First-principles data

film of Zn(0001) on MgO(110) (rock salt structure)
functional: r2SCAN+rVV10
interface spacing: 2.30 Å

Ge/Al0.9375Ga0.0625As on GaAs(110)
functional: HSE06 + SOC
remark: this method failed a lab check: barrier for electrons
conduction band offset of Al0.9375Ga0.0625As with respect to Ge: 0.0474 eV

Fm-3m Al(111) on Pnma Ba3GeO(010)
functional: r2SCAN+rVV10
remark: this method failed a lab check: work of separation
W_sep: 1.01 J/m^2

Fm-3m ZrN(100) on I4/mmm BaO2(001)
functional: r2SCAN+rVV10
closest atomic contact across the interface: 1.85 Å
interface dipole Δ: -1.15 eV

orthorhombic Zn2SnO4(010) [spinel (110)] on top of cubic Cu2O(110)
functional: r2SCAN+rVV10
W_sep: 1.43 J/m^2
closest atomic contact across the interface: 1.88 Å
interface dipole Δ: 0.127 eV

monoclinic Y2SiO5(20-1) on top of orthorhombic Ag2SiO3(011)
functional: r2SCAN+rVV10
W_sep: 1.38 J/m^2
closest atomic contact across the interface: 2.08 Å
interface dipole Δ: -0.0834 eV

cubic LaZn(100) on top of cubic TiN(100)
functional: r2SCAN+rVV10
W_sep: 1.69 J/m^2
closest atomic contact across the interface: 1.97 Å
contact potential across the interface: 1.31 eV

Pd2Ge–Ge(110) interface
functional: r²SCAN
interfacial energy: 0.908 J/m^2

HfO2(100) [Pca21]/monoclinic InTaO4(010) junction
functional: r2SCAN+rVV10 with HSE06 band edges
valence band offset of HfO2 with respect to InTaO4: 0.0684 eV
conduction band offset of HfO2 with respect to InTaO4: 0.750 eV

NASICON-type AgHf2(PO4)3(10-14) surface
functional: r²SCAN
E_surf: 1.05 J/m^2

CdI2 on PtSeS
functional: r2SCAN+rVV10 with HSE06 band edges
conduction band offset of CdI2 with respect to PtSeS: 0.994 eV

P-4m2 CdZnTe2(001) [zincblende (100)] on I-42m Cu2HgSiTe4(001)
functional: r2SCAN+rVV10
W_sep: 0.842 J/m^2
closest atomic contact across the interface: 2.55 Å
interface dipole Δ: 0.543 eV